{"formula": "TaCo2In", "sg": "Fm-3m", "xc": "hybrid DFT (HSE06)", "density of states within about 0.2 eV of the Fermi level [states/eV per atom]": 0.302, "spin polarisation near the Fermi level [%]": -35.28, "shear modulus (Hill average) [GPa]": 100.1, "Young's modulus (Hill average) [GPa]": 247.2, "elastic constant C11 [GPa]": 244.9, "elastic constant C12 [GPa]": 110.9}
{"formula": "tetragonal Ti4ZrC4", "sg": "#87", "xc": "DFT (LDA)", "density of states within about 0.2 eV of the Fermi level [states/eV per atom]": 0.320}